We ran r2SCAN on CoGe (R-3m) and found that its density of states within about 0.4 eV of the Fermi level is 0.316 states/eV per atom, its spin polarisation near the Fermi level is 10.69 % and its largest spin moment on one atom is 0.980 μB.